{"compound": "ordered Bi2Te2.5S0.5", "space_group": "Cm, No. 8", "method": "r2SCAN+rVV10", "mean atomic volume [Å³/atom]": 33.6}
{"compound": "(100) zircon-type CrNdO4 surface", "method": "r2SCAN", "remark": "4f levels left out", "semilocal electron affinity χ = E_vac − EC [eV]": 4.86, "semilocal ionisation potential IP = E_vac − EV [eV]": 5.05}
{"compound": "stannite HgCu2GeTe4", "method": "r2SCAN+rVV10", "particle elongation (Gibbs–Wulff construction)": 1, "ECS flatness": 1.09, "fraction of the Wulff shape covered by the predominant {hkl} family [%]": 24, "area-weighted mean surface energy from the Wulff construction [J/m^2]": 0.487, "formation energy of a 5 nm nanoparticle [eV atom⁻¹]": -0.017, "degree of sphericity of the equilibrium crystal habit": 0.97}
{"compound": "Hf2NbPb", "space_group": "P42/mmc", "method": "r2SCAN", "calculated density [g/cm^3]": 12.94, "signed distance to the hull of all other phases (positive above) [meV atom⁻¹]": 131, "cohesion energy [eV atom⁻¹]": 5.48, "total DOS at the Fermi energy [per eV per atom]": 1.22}
{"compound": "rhodarsenide (Rh2As)", "system": "interstitial nitrogen", "method": "r2SCAN", "binding energy of a single interstitial N atom [eV]": -2.24, "excess volume of the cell with one added N atom over the pristine cell [Å3]": 16.0, "change in total cell magnetisation on addition of one nitrogen atom [μB]": 0.00}
{"compound": "(101) Y2Ge2O7 surface", "space_group": "P21/m, No. 11", "method": "r2SCAN", "E_surf [J/m^2]": 0.96}
{"compound": "Sr2Ca2NF5", "space_group": "Immm", "method": "r2SCAN+rVV10", "magnetization M [μB per atom]": 0.00}
{"compound": "BiNdBa2O6", "space_group": "C2/m, No. 12", "method": "r2SCAN", "bulk modulus B [GPa]": 120}